DFT results

Compound	Symmetry	Method	Result	observed
Cu2In2TeS3	C2	r²SCAN	crystallographic density Dx 5.19 g/cm^3; E_hull (compound itself excluded from the hull) 29 meV/atom; cohesion energy 3.50 eV/atom	-
triclinic LiGdHg₆Cd₄Te₄Se₈	No. 1	r²SCAN+rVV10	crystallographic density Dx 6.67 g/cm^3; E_hull (compound itself excluded from the hull) 103 meV/atom; cohesion energy 2.51 eV/atom	-
monoclinic Hf₁₆Ni₃₁HgAl₁₆	No. 8	r²SCAN	crystallographic density Dx 9.87 g/cm^3; E_hull (compound itself excluded from the hull) 43 meV/atom; cohesion energy 5.35 eV/atom; Fermi-level density of states 0.66 per eV per atom	-
cubic Co₁₂Pt₁₇	No. 217	r²SCAN	crystallographic density Dx 16.78 g/cm^3; E_hull (compound itself excluded from the hull) 69 meV/atom; cohesion energy 5.36 eV/atom; Fermi-level density of states 0.71 per eV per atom	-
trigonal Ti₇Cd₂Al₂C₄	No. 164	r²SCAN+rVV10	crystallographic density Dx 5.24 g/cm^3; E_hull (compound itself excluded from the hull) -1 meV/atom; cohesion energy 5.78 eV/atom; Fermi-level density of states 0.34 per eV per atom	-
tetragonal La₂AcAl₂N₃	No. 139	r²SCAN	crystallographic density Dx 6.57 g/cm^3; E_hull (compound itself excluded from the hull) 146 meV/atom; cohesion energy 5.25 eV/atom; Fermi-level density of states 0.30 per eV per atom	-
NaPd3AsP5	P21/c	GGA-PBEsol	crystallographic density Dx 5.55 g/cm^3	-
rhombohedral ordered Ga₀.₂₅Al₁.₇₅O₃	No. 148	r²SCAN	crystallographic density Dx 4.33 g/cm^3; E_hull (compound itself excluded from the hull) 8 meV/atom; cohesion energy 6.25 eV/atom	-
monoclinic As₂Se₂S	No. 12	r²SCAN+rVV10	crystallographic density Dx 4.76 g/cm^3; E_hull (compound itself excluded from the hull) 36 meV/atom; cohesion energy 3.04 eV/atom	-
trigonal WO₃	No. 147	r²SCAN	crystallographic density Dx 6.73 g/cm^3; E_hull (compound itself excluded from the hull) 5 meV/atom; cohesion energy 6.43 eV/atom	WO3 (P21/c): density = 7.16 g/cm³, cohesive energy = 2439.8 kJ/mol (enthalpy of atomisation at 298.15 K)
cubic MgTaCoZn	No. 216	r²SCAN	crystallographic density Dx 9.74 g/cm^3; E_hull (compound itself excluded from the hull) 300 meV/atom; cohesion energy 3.83 eV/atom	-
orthorhombic MgB₂C₂	No. 64	r²SCAN+rVV10	crystallographic density Dx 2.45 g/cm^3; E_hull (compound itself excluded from the hull) -115 meV/atom; cohesion energy 6.19 eV/atom	-
triclinic LiGdHg₂₂Cd₈S₃₂	No. 1	r²SCAN+rVV10	crystallographic density Dx 6.64 g/cm^3; E_hull (compound itself excluded from the hull) 52 meV/atom; cohesion energy 2.49 eV/atom	-
rhombohedral CaMnO₃	No. 167	r²SCAN+U	crystallographic density Dx 4.61 g/cm^3; E_hull (compound itself excluded from the hull) 22 meV/atom	-
Mg3Rh4Hg2H	I4/mmm	r²SCAN	crystallographic density Dx 9.91 g/cm^3; E_hull (compound itself excluded from the hull) 51 meV/atom; cohesion energy 3.31 eV/atom; Fermi-level density of states 0.41 per eV per atom	-
orthorhombic Cs₂Th₃Ir₇Si₇	No. 38	r²SCAN+rVV10	crystallographic density Dx 9.42 g/cm^3; cohesion energy 6.58 eV/atom; Fermi-level density of states 0.442 per eV per atom	-